{"formula": "a-HfO2/a-SiO2 stack", "case": "added O atom (bonded to 1 Si at 1.62 Å and 2 Hf at 2.04 to 2.29 Å; 1.1 Å into the amorphous HfO2 from the interface) at interstitial O (charge -2; 1.1 Å into the amorphous HfO2 from the interface) in a stack", "xc": "HSE06", "remark": "one small model of the interface", "intrinsic-atomic-orbital (IAO) charge of O (ground state) [e]": -0.85}
{"formula": "reaction Ti(HN(CH3)2)(N(CH3)2)2CpN* → Ti(N(CH3)2)2CpN* + HN(CH3)2* on N/Ti-terminated TiN(100)", "xc": "harmonic transition-state theory on rev-vdW-DF2", "remark": "this method missed its lab check on barriers; only an estimate, as no saddle converged", "log10 of the forward rate constant in s⁻¹ (200 °C)": 9.4, "log10 of the forward rate constant in s⁻¹ (300 °C)": 9.9, "log10 of the forward rate constant in s⁻¹ (400 °C)": 10.3, "log10 of the backward rate constant in s⁻¹ (300 °C, per site at unit coverages)": 0.3}